DFT results

orthorhombic BrClLi2 in Imma; GGA-PBEsol; calculated band-gap energy 5.22 eV
3C-carborundum in F-43m; GGA-PBE; calculated band-gap energy 1.36 eV [measured: band gap = 2.2 eV (3C, 298 K)]